{"formula": "gas-phase reaction AsH2(NEtMe) → AsH + HNEtMe", "xc": "PBE0-D3(BJ)", "imaginary frequency of the transition state (absolute value) [1/cm]": 1492, "d(As-H) of the breaking bond in the transition state [Å]": 1.638, "d(As-N) of the breaking bond in the transition state [Å]": 2.022, "transition-state N-H bond length (bond being formed) [Å]": 1.404}
{"formula": "gas-phase reaction ZrCl3(NHEt) → ZrHCl3 + HN=CHMe", "xc": "PBE0-D3(BJ)", "imaginary frequency of the transition state (absolute value) [1/cm]": 156, "d(C-H) of the breaking bond in the transition state [Å]": 2.017, "d(Zr-N) of the breaking bond in the transition state [Å]": 2.283, "transition-state Zr-H bond length (bond being formed) [Å]": 1.875}
{"formula": "the gas-phase reaction Ir(C5Me5)(C2H4)2 + NH3 → Ir(NH2)(C2H4)2 + C5Me5H", "xc": "ωB97M-V", "imaginary frequency of the transition state (absolute value) [1/cm]": 896, "d(N-H) of the breaking bond in the transition state [Å]": 1.443, "d(Ir-C) of the breaking bond in the transition state [Å]": 3.223, "transition-state C-H bond length (bond being formed) [Å]": 1.253, "transition-state Ir-N bond length (bond being formed) [Å]": 2.061}
{"formula": "the gas-phase reaction SiMe3(tBu) → SiHMe3 + Me2C=CH2", "xc": "PBE0-D3(BJ)", "imaginary frequency of the transition state (absolute value) [1/cm]": 682, "d(C-H) of the breaking bond in the transition state [Å]": 1.709, "d(Si-C) of the breaking bond in the transition state [Å]": 2.355, "transition-state Si-H bond length (bond being formed) [Å]": 1.635}